Computed values

At the r2SCAN level, orthorhombic Cu$_2$ZnSiSe$_2$S$_2$ (Pmn2$_1$, no. 31) shows a formation energy from the elements of -0.57 eV atom⁻¹.
According to Boltzmann equation in r²SCAN+rVV10, NaGe3SbTe5 (R3m) has a r2SCAN BTE coherent share of κ$_{lat}$ at 300 K of 27.72 %, a lattice thermal conductivity anisotropy ratio κ$_{max}$/κ$_{min}$ at 300 K (BTE, r2SCAN) of 2.03, a minimum principal component of κ$_{ph}$(300 K) from the BTE at the r²SCAN level of 0.63 W m⁻¹ K⁻¹, a mean fractional phonon linewidth at T = 300 K from r²SCAN Boltzmann transport calculations of 3.87 % and a direction-averaged lattice thermal conductivity κ$_L$ at 300 K from dispersion-corrected r2SCAN of 1.05 W m⁻¹ K⁻¹.
At the r²SCAN+U+rVV10 level, delafossite SmCuO$_2$ shows a formation energy from the elements of -2.56 eV atom⁻¹.
At the optB86b-vdW level, orthorhombic Sr$_2$Ge shows a net magnetic moment μ of 0.00 μ_B/atom.